| Formula | Space group | Case | Theory | Remark | Result |
|---|---|---|---|---|---|
| InFe2Ba3O9 | P-3m1, no. 164 | neutral vacant Fe site, 30-atom cell | DFT-PBEsol | doubtful | spin polarization near the Fermi level -30.73 %; M_tot per cell 12.06 μ_B |
| U2RuC2 | I4/mmm | (001) surface, 12.3 Å film | DFT-r2SCAN | doubtful | spin polarization near the Fermi level 81.81 % |
| infinite-layer SrCuO2 | P4/mmm | Fe substituting for Cu, 1 in 8 | DFT-HSE06 | - | spin polarization near the Fermi level 56.47 %; M_tot per cell 3 μ_B; maximum local spin moment 3.331 μ_B |
| Cu3Co | P-6m2, no. 187 | (11-20) face, 7.5 Å film | AM05 | doubtful | spin polarization near the Fermi level -46.76 % |
| Ni5GeS2 | I4/mmm, no. 139 | O incorporated on the S sublattice, 1 in 8 | r²SCAN+rVV10 | - | spin polarization near the Fermi level 2.51 %; maximum local spin moment 0.478 μ_B |
| AlFe8Ti3 | R3m, no. 160 | neutral vacant Fe site (site 2 of 4), 36-atom cell | DFT-r2SCAN | doubtful | spin polarization near the Fermi level -5.11 %; M_tot per cell 36.35 μ_B; maximum local spin moment 2.265 μ_B |
| Al2Pd | Fm-3m, no. 225 | Mn incorporated on the Pd sublattice, 1 in 16 | DFT-HSE06 | - | spin polarization near the Fermi level -3.97 %; maximum local spin moment 4.013 μ_B |
| NiLiNaKO2 | I-4m2, no. 119 | - | LDA+U | - | spin polarization near the Fermi level -100 %; maximum local spin moment 0.783 μ_B |
| cupric oxide | P4_2/mmc, no. 131 | vanadium incorporated on the Cu sublattice, 1 in 16 | DFT-r2SCAN | - | spin polarization near the Fermi level 23.46 %; M_tot per cell 1.485 μ_B; maximum local spin moment 1.373 μ_B |
| Fe2Sr3O7 | I4/mmm, no. 139 | H incorporated on the O sublattice (site 1 of 3), 1 in 28 | r²SCAN+rVV10 | doubtful | spin polarization near the Fermi level 31.68 % |
| VHf5C2N4 | P3m1, no. 156 | neutral antisite N on the C sublattice (next to 3 Hf and 3 V), 48-atom cell | r²SCAN+D3(BJ)-ATM | doubtful | spin polarization near the Fermi level -0.22 %; M_tot per cell 1.141 μ_B; maximum local spin moment 1.457 μ_B |
| InCu2Ce | Fm-3m, no. 225 | Ag incorporated on the Cu sublattice, 1 in 16 | DFT-PBEsol | doubtful | spin polarization near the Fermi level 17.19 %; M_tot per cell 1.502 μ_B; maximum local spin moment 0.185 μ_B |
| Au12Pd3V | P4/mmm, no. 123 | neutral antisite Pd on the Au sublattice (site 2 of 5), 32-atom cell | DFT-PBEsol | - | spin polarization near the Fermi level 25.76 %; M_tot per cell 5.217 μ_B; maximum local spin moment 2.282 μ_B |
| FeNi3 | P6_3/mmc, no. 194 | (0001) face, 6.0 Å film | r²SCAN+rVV10 | doubtful | spin polarization near the Fermi level -69.05 % |
| Ni5Pd4Fe4 | I4/m, no. 87 | (100) face, 4.7 Å film | DFT-r2SCAN | doubtful | spin polarization near the Fermi level -46.18 % |
| Sc2CoGa | Fm-3m | - | DFT-r2SCAN | not the ground state | spin polarization near the Fermi level 4.23 %; maximum local spin moment 1.705 μ_B |
| FeCo7 | P-6m2 | (11-20) surface, 6.1 Å film | HISS | - | spin polarization near the Fermi level 62.82 %; maximum local spin moment 3.372 μ_B |
| V3Zr4N7 | R3m, no. 160 | S incorporated on the N sublattice (site 7 of 7), 4.76% S | DFT-r2SCAN | doubtful | spin polarization near the Fermi level 27.78 %; maximum local spin moment 1.752 μ_B |
| TaMn2Ge | P4/mmm | - | DFT-PBEsol | doubtful: the average over energy may be far from the value at the Fermi level itself, and can even change the other way | spin polarization near the Fermi level -47.17 % |
| CrAg8 | I4/mmm | (001) surface, 6.1 Å film | DFT-HSE06 | - | spin polarization near the Fermi level 16.62 %; maximum local spin moment 4.396 μ_B |
| InNi4U | F-43m, no. 216 | - | OFR2 | doubtful | spin polarization near the Fermi level 27.24 %; maximum local spin moment 0.802 μ_B |
| Fe2CaSiP | I4mm, no. 107 | neutral vacant Ca site, 25-atom cell | r²SCAN+rVV10 | - | spin polarization near the Fermi level -1.49 %; maximum local spin moment 2.430 μ_B |
| NiCu5Al4 | P3m1 | Sn substituting for Al (site 1 of 4), 8.33% Sn | DFT-r2SCAN | - | spin polarization near the Fermi level -20.93 %; maximum local spin moment 0.531 μ_B |
| Ga4Co2Fe | I4/mmm, no. 139 | neutral antisite Fe on the Ga sublattice, 28-atom cell | DFT-r2SCAN | doubtful | spin polarization near the Fermi level 13.19 % |